Q: What does DFT (LDA) give for the (001) surface of SrMg2Rh (Cmcm) (8.0 Å film) (remark: doubtful: it includes the strain energy of another functional's geometry)?
A: The surface energy per unit area is 0.9 J/m².